Simulation summary

r2SCAN meta-GGA gives HfO2 (polar orthorhombic, No. 29) doped with Al and Ta on 6.25% and 6.25% of the cation sites respectively (stress-free, one quasi-random Hf28Al2Ta2O64 cell, single domain, axis 1 the long one and 3 along the polarization as counted from fluorite) (remark: not checked against measurements) a piezoelectric strain coefficient d33 of -1.8 pm/V, a piezoelectric strain coefficient d31 of -8.5 pm/V, a piezoelectric strain coefficient d32 of -1.3 pm/V, a piezoelectric strain coefficient d15 of -7.3 pm/V, a piezoelectric strain coefficient d24 of 7.4 pm/V and an effective thin-film piezoelectric constant d33,f, clamped in plane, along c of -3.95 pm/V. r2SCAN+rVV10 predicts that polar orthorhombic (Pca21) HfO2 with V on 3.12% of the cation sites and N on 1.56% of the anion sites (stress-free, one quasi-random Hf31VO63N cell, single domain, axis 1 the long one and 3 along the polarization as counted from fluorite) (remark: not checked against measurements) has a piezoelectric strain coefficient d33 of -2.3 pm/V, a piezoelectric strain coefficient d31 of -5.2 pm/V, a piezoelectric strain coefficient d32 of -2.3 pm/V, a piezoelectric strain coefficient d15 of -5.0 pm/V, a piezoelectric strain coefficient d24 of 6.0 pm/V and an effective thin-film piezoelectric constant d33,f, clamped in plane, along c of -4.28 pm/V. DFT-LDA predicts that Ce-doped o-HfO2 (Pca2₁) at 12.5% of the cation sites, with the dopants layered in successive adjacent cation planes perpendicular to a (stress-free, Hf28Ce4O64 cell, single domain, axis 1 the long one and 3 along the polarization as counted from fluorite) (remark: not checked against measurements) has a piezoelectric strain coefficient d33 of -4.2 pm/V, a piezoelectric strain coefficient d31 of -0.9 pm/V, a piezoelectric strain coefficient d32 of -2.2 pm/V, a piezoelectric strain coefficient d15 of -1.2 pm/V, a piezoelectric strain coefficient d24 of 7.9 pm/V and an effective thin-film piezoelectric constant d33,f, clamped in plane, along c of -5.32 pm/V. HSE06 hybrid DFT predicts that wurtzite-structure GaN containing 25 at.% strontium and 25 at.% germanium relative to total cations (stress-free, one quasi-random Ga24Sr12Ge12N48 cell, single domain) (remark: the same calculation in r2SCAN+rVV10 missed its lab check) has a piezoelectric strain coefficient d33 of 4.6 pm/V, a piezoelectric strain coefficient d31 of -1.5 pm/V, a piezoelectric strain coefficient d15 of -1.7 pm/V and an effective thin-film piezoelectric constant d33,f, clamped in plane, along c of 3.54 pm/V. r2SCAN meta-GGA predicts that ZrO2 in the polar orthorhombic phase (space group Pca2_1, No. 29) with uncompensated V_O on 1.56% of O sites (stress-free, Zr32O63 cell, single domain, axis 1 the long one and 3 along the polarization as counted from fluorite) (remark: not checked against measurements) has a piezoelectric strain coefficient d33 of -2.7 pm/V, a piezoelectric strain coefficient d31 of -3.2 pm/V, a piezoelectric strain coefficient d32 of -2.9 pm/V, a piezoelectric strain coefficient d15 of -3.3 pm/V, a piezoelectric strain coefficient d24 of 8.5 pm/V and an effective thin-film piezoelectric constant d33,f, clamped in plane, along c of -4.55 pm/V. r2SCAN+rVV10 predicts that wurtzite-structure AlN containing 4.17 at.% magnesium and 2.08 at.% tantalum relative to total cations (stress-free, one quasi-random Al45Mg2TaN48 cell, single domain) (remark: this method missed its lab check) has a piezoelectric strain coefficient d33 of 6.1 pm/V, a piezoelectric strain coefficient d31 of -2.4 pm/V, a piezoelectric strain coefficient d15 of -2.7 pm/V and an effective thin-film piezoelectric constant d33,f, clamped in plane, along c of 4.58 pm/V. r2SCAN meta-GGA gives wurtzite AlN doped with La (8.33% of all cation sites), with the dopants filling adjacent c-planes in sequence (stress-free, Al44La4N48 cell, single domain) (remark: the same calculation in r2SCAN+rVV10 missed its lab check) a piezoelectric strain coefficient d33 of 6.5 pm/V, a piezoelectric strain coefficient d31 of -2.6 pm/V, a piezoelectric strain coefficient d15 of -5.5 pm/V and an effective thin-film piezoelectric constant d33,f, clamped in plane, along c of 4.76 pm/V. HSE06 hybrid DFT gives wurtzite-structure Al0.67Sc0.33N containing 8.33 at.% zinc and 8.33 at.% hafnium relative to total cations (stress-free, one quasi-random Al24Sc16Hf4Zn4N48 cell, single domain) (remark: the same calculation in r2SCAN+rVV10 missed its lab check; uncertain, as one strain is very soft; functionals disagree widely) a piezoelectric strain coefficient d33 of 46.3 pm/V. DFT-LDA gives wurtzite-structure GaN containing 6.25 at.% zinc and 2.08 at.% molybdenum relative to total cations (stress-free, one quasi-random Ga44Zn3MoN48 cell, single domain) (remark: the same calculation in r2SCAN+rVV10 missed its lab check) a piezoelectric strain coefficient d33 of 3.1 pm/V, a piezoelectric strain coefficient d31 of -1.6 pm/V, a piezoelectric strain coefficient d15 of -3.3 pm/V and an effective thin-film piezoelectric constant d33,f, clamped in plane, along c of 2.20 pm/V. r2SCAN meta-GGA predicts that wurtzite-structure AlN containing 4.17 at.% zinc and 4.17 at.% germanium relative to total cations (stress-free, one quasi-random Al44Zn2Ge2N48 cell, single domain) (remark: the same calculation in r2SCAN+rVV10 missed its lab check) has a piezoelectric strain coefficient d33 of 4.7 pm/V, a piezoelectric strain coefficient d31 of -1.9 pm/V, a piezoelectric strain coefficient d15 of -2.6 pm/V and an effective thin-film piezoelectric constant d33,f, clamped in plane, along c of 3.62 pm/V. r2SCAN meta-GGA predicts that polar orthorhombic Hf0.5Zr0.5O2 with Ce substituting for 18.8% of the cations (stress-free, one quasi-random Hf13Zr13Ce6O64 cell, single domain, axis 1 the long one and 3 along the polarization as counted from fluorite) (remark: not checked against measurements) has a piezoelectric strain coefficient d33 of -1.8 pm/V, a piezoelectric strain coefficient d31 of -2.9 pm/V, a piezoelectric strain coefficient d32 of -2.1 pm/V, a piezoelectric strain coefficient d15 of -2.4 pm/V, a piezoelectric strain coefficient d24 of 8.7 pm/V and an effective thin-film piezoelectric constant d33,f, clamped in plane, along c of -3.43 pm/V. r2SCAN+rVV10 gives Gd–Sc co-doped polar o-phase ZrO2 (Pca2_1) with Gd on 6.25% and Sc on 6.25% of cation sites, compensated by vacancies on 3.12% of O sites (stress-free, one quasi-random Zr28Gd2Sc2O62 cell, single domain, axis 1 the long one and 3 along the polarization as counted from fluorite) (remark: not checked against measurements; a more distorted form of the stress-free polar phase is lower) a piezoelectric strain coefficient d33 of -2.1 pm/V, a piezoelectric strain coefficient d31 of 0.9 pm/V, a piezoelectric strain coefficient d32 of -4.2 pm/V, a piezoelectric strain coefficient d15 of -0.2 pm/V, a piezoelectric strain coefficient d24 of 10.5 pm/V and an effective thin-film piezoelectric constant d33,f, clamped in plane, along c of -3.26 pm/V. r2SCAN meta-GGA predicts that polar orthorhombic (Pca21) ZrO2 with Y on 3.12% of the cation sites and Ta on 3.12% of the cation sites (stress-free, one quasi-random Zr30YTaO64 cell, single domain, axis 1 the long one and 3 along the polarization as counted from fluorite) (remark: not checked against measurements) has a piezoelectric strain coefficient d33 of -2.0 pm/V, a piezoelectric strain coefficient d31 of -4.4 pm/V, a piezoelectric strain coefficient d32 of -2.8 pm/V, a piezoelectric strain coefficient d15 of -3.9 pm/V, a piezoelectric strain coefficient d24 of 8.8 pm/V and an effective thin-film piezoelectric constant d33,f, clamped in plane, along c of -4.06 pm/V. r2SCAN meta-GGA predicts that wurtzite GaN with Be on 6.25% of the cation sites and compensating vacancies on 2.08% of the N sites (stress-free, one quasi-random Ga45Be3N47 cell, single domain) (remark: the same calculation in r2SCAN+rVV10 missed its lab check) has a piezoelectric strain coefficient d33 of 2.5 pm/V, a piezoelectric strain coefficient d31 of -1.3 pm/V, a piezoelectric strain coefficient d15 of -2.8 pm/V and an effective thin-film piezoelectric constant d33,f, clamped in plane, along c of 1.92 pm/V. GGA-PBEsol gives wurtzite Ga0.75Sc0.25N doped with 8.33% Al on the cation sites (stress-free, one quasi-random Ga32Sc12Al4N48 cell, single domain) (remark: the same calculation in r2SCAN+rVV10 missed its lab check) a piezoelectric strain coefficient d33 of 9.9 pm/V, a piezoelectric strain coefficient d31 of -4.0 pm/V, a piezoelectric strain coefficient d15 of -3.4 pm/V and an effective thin-film piezoelectric constant d33,f, clamped in plane, along c of 6.23 pm/V. GGA-PBEsol predicts that BeO in the wurtzite structure (stress-free, single domain) (remark: not checked against measurements) has a piezoelectric strain coefficient d33 of 1.0 pm/V, a piezoelectric strain coefficient d31 of -0.6 pm/V, a piezoelectric strain coefficient d15 of -0.6 pm/V and an effective thin-film piezoelectric constant d33,f, clamped in plane, along c of 0.78 pm/V. r2SCAN meta-GGA predicts that polar orthorhombic (Pca21) Hf0.5Zr0.5O2 with Y on 6.25% of the cation sites, Ti on 3.12% of the cation sites and compensating vacancies on 1.56% of the O sites (stress-free, one quasi-random Zr15Hf14Y2TiO63 cell, single domain, axis 1 the long one and 3 along the polarization as counted from fluorite) (remark: not checked against measurements) has a piezoelectric strain coefficient d33 of -1.3 pm/V, a piezoelectric strain coefficient d31 of -4.8 pm/V, a piezoelectric strain coefficient d32 of -2.2 pm/V, a piezoelectric strain coefficient d15 of -3.4 pm/V, a piezoelectric strain coefficient d24 of 8.7 pm/V and an effective thin-film piezoelectric constant d33,f, clamped in plane, along c of -3.26 pm/V. DFT-LDA predicts that polar orthorhombic HfO2 with Ti substituting for 9.38% of the cations (stress-free, one quasi-random Hf29Ti3O64 cell, single domain, axis 1 the long one and 3 along the polarization as counted from fluorite) (remark: not checked against measurements) has a piezoelectric strain coefficient d33 of -2.7 pm/V, a piezoelectric strain coefficient d31 of -3.9 pm/V, a piezoelectric strain coefficient d32 of -2.0 pm/V, a piezoelectric strain coefficient d15 of -4.1 pm/V, a piezoelectric strain coefficient d24 of 8.2 pm/V and an effective thin-film piezoelectric constant d33,f, clamped in plane, along c of -4.49 pm/V. r2SCAN meta-GGA gives polar orthorhombic HfO2 with Ti substituting for 3.12% of the cations (stress-free, one quasi-random Hf31TiO64 cell, single domain, axis 1 the long one and 3 along the polarization as counted from fluorite) (remark: not checked against measurements) a piezoelectric strain coefficient d33 of -1.7 pm/V, a piezoelectric strain coefficient d31 of -5.2 pm/V, a piezoelectric strain coefficient d32 of -1.9 pm/V, a piezoelectric strain coefficient d15 of -4.6 pm/V, a piezoelectric strain coefficient d24 of 6.4 pm/V and an effective thin-film piezoelectric constant d33,f, clamped in plane, along c of -3.56 pm/V. DFT-LDA predicts that layer-ordered wurtzite AlN with Y on 16.7% of cation sites, all in every second (0001) cation layer (stress-free, Al40Y8N48 cell, single domain) (remark: the same calculation in r2SCAN+rVV10 missed its lab check) has a piezoelectric strain coefficient d33 of 9.5 pm/V, a piezoelectric strain coefficient d31 of -4.0 pm/V, a piezoelectric strain coefficient d15 of -5.2 pm/V and an effective thin-film piezoelectric constant d33,f, clamped in plane, along c of 6.05 pm/V. GGA-PBEsol gives wurtzite-structure GaN containing 4.17 at.% zinc and 4.17 at.% zirconium relative to total cations (stress-free, one quasi-random Ga44Zn2Zr2N48 cell, single domain) (remark: the same calculation in r2SCAN+rVV10 missed its lab check) a piezoelectric strain coefficient d33 of 3.5 pm/V, a piezoelectric strain coefficient d31 of -1.7 pm/V, a piezoelectric strain coefficient d15 of -3.4 pm/V and an effective thin-film piezoelectric constant d33,f, clamped in plane, along c of 2.49 pm/V. r2SCAN+rVV10 predicts that wurtzite ZnO doped with 8.33% Ca on the cation sites (stress-free, one quasi-random Zn44Ca4O48 cell, single domain) (remark: this method missed its lab check) has a piezoelectric strain coefficient d33 of 18.8 pm/V, a piezoelectric strain coefficient d31 of -8.6 pm/V, a piezoelectric strain coefficient d15 of -14.0 pm/V and an effective thin-film piezoelectric constant d33,f, clamped in plane, along c of 8.12 pm/V. GGA-PBEsol gives polar orthorhombic (Pca21) ZrO2 with La on 6.25% of the cation sites, Y on 6.25% of the cation sites and compensating vacancies on 3.12% of the O sites (stress-free, one quasi-random Zr28La2Y2O62 cell, single domain, axis 1 the long one and 3 along the polarization as counted from fluorite) (remark: not checked against measurements; the polar phase is strongly distorted; functionals disagree widely) a piezoelectric strain coefficient d33 of 1.7 pm/V and an effective thin-film piezoelectric constant d33,f, clamped in plane, along c of 2.09 pm/V. r2SCAN meta-GGA gives w-Al0.67Sc0.33N with 6.25% Si and 2.08% compensating vacancies on the cation sublattice (stress-free, one quasi-random Al28Sc16Si3N48 cell, single domain) (remark: the same calculation in r2SCAN+rVV10 missed its lab check) a piezoelectric strain coefficient d33 of 18.6 pm/V, a piezoelectric strain coefficient d31 of -6.5 pm/V, a piezoelectric strain coefficient d15 of -3.2 pm/V and an effective thin-film piezoelectric constant d33,f, clamped in plane, along c of 10.98 pm/V.